First-principles data

According to GGA-PBEsol, ZrPtAg (I4mm) has a bulk elastic modulus of 164 GPa. According to MACE-MPA-0 (machine-learned potential), tetragonal Nb₂Pd (I4/mcm, tetragonal) ((001) in-plane biaxial strain of -2.4%, no out-of-plane cell relaxation) has a min. optical phonon freq. at Γ (imag. as negative) of 88.64 cm-1. According to PET-OMat-S (machine-learned potential), CaAgRhH6 (F-43m) (-0.75% uniaxial strain along [001]) has an atomic volume of 9.7 Å3/atom. At the GGA-PBEsol level, orthorhombic Cu₂CdHfSe₂Te₂ (Fmm2, orthorhombic) (under biaxial strain of -0.5% in the (001) plane) shows a min. optical phonon freq. at Γ (imag. as negative) of 34.38 cm-1. At the PET-MAD-S 1.6 (machine-learned potential) level, trigonal CsCdTlCl₆ (P312, trigonal) (remark: without LO-TO splitting) shows a highest phonon wavenumber at q = 0 (without LO–TO splitting) of 236 cm-1. At the AM05 level, WMo3C4 (P-6m2) shows a DOS near EF (about ±0.2 eV) of 0.208 states/eV per atom. According to HSE, BaSr3H4N4 (Imm2) has a calculated energy band gap of 2.33 eV. According to HSE, trigonal Al₂AsSb (P3m1, trigonal) (under 2 GPa) has a calculated lowest direct bandgap of 1.066 eV.